We ran PBEsol on a (010)-oriented surface of orthorhombic AsNbP2Ta2 (Amm2) (5.0 Å thick) and found that its vacuum work function is 4.4 eV.

When a (010)-oriented surface of triclinic vanadium selenide (V2Se3) (P-1) (13.2 Å thick) is calculated with PBEsol (remark: not the ground state), the vacuum work function is 4.8 eV.

When a (100)-oriented surface of orthorhombic titanium ruthenium nickel germanide (Ti2RuNiGe2) (Pmn2_1) (11.4 Å thick) is calculated with HSE06, the vacuum work function is 4.4 eV.

We ran optPBE-vdW on a (001) slab of Sr-Zn compound SrZn (approximately 12 Å thick) and found that its vacuum work function is 3.0 eV.

We ran PBEsol on the Se(S) defect (next to 2 Nb and 1 W) in a sheet of NbS2Te2W (substitution level 1/12) (remark: doubtful: the cells may differ in a second way, such as a distortion that only some of them made, so their differences needn't come from the stated change) and found that its vacuum work function is 4.9 eV.

When a (11-20)-oriented surface of hexagonal ordered Sc2Ga0.5Al0.5N (P-6m2) (8.0 Å thick) is calculated with HISS, the vacuum work function is 2.8 eV.

When a (100)-oriented surface of tetragonal Co-Pd compound CoPd3 (I4/mmm) (3.8 Å thick) is calculated with r2SCAN, the vacuum work function is 4.8 eV.

We ran vdW-DF2 on a (100)-oriented surface of orthorhombic Sr-Pt-Au-Al compound SrPtAuAl5 (Imm2) (4.1 Å thick) and found that its vacuum work function is 3.4 eV.

We ran HSE06 on the (110) surface of PdSn (Pnma) (9.9 Å film) and found that its vacuum work function is 4.4 eV.

We ran LDA on a (10-11)-oriented surface of rhombohedral Nb-Mo compound Nb2Mo3 (R-3m) (11.2 Å thick) and found that its vacuum work function is 3.7 eV.

We ran PBEsol on a (10-10) slab of Pd-Ga-Al compound Pd2Ga2Al (about 11 Å thick, orientation given in the ordered crystal's axes, with thallium in place of the outermost gallium) and found that its vacuum work function is 4.1 eV.

When a (11-20)-oriented surface of trigonal niobium molybdenum aluminum carbide (Nb3MoAl2C2) (P3m1) (6.1 Å thick) is calculated with PBEsol, the vacuum work function is 3.7 eV.

We ran rev-vdW-DF2 on a (001) slab of strontium gold germanide (Sr3Au2Ge2) (about 14 Å thick, orientation given in the ordered crystal's axes, with barium in place of the outermost strontium) and found that its vacuum work function is 2.8 eV.

We ran mBEEF on a (10-10)-oriented surface of hexagonal BaIrO3 (barium iridium trioxide) (P6_3mc) (19.8 Å thick) and found that its vacuum work function is 3.1 eV.

When a (110)-oriented surface of tetragonal cobalt gallium germanide (Co4Ga3Ge) (P4/mmm) (6.0 Å thick) is calculated with r2SCAN (remark: doubtful), the vacuum work function is 4.7 eV.

We ran PBEsol on a (10-10)-oriented surface of hexagonal Hf-Co-Au compound Hf3Co2Au3 (P-62m) (18.0 Å thick) and found that its vacuum work function is 4.0 eV.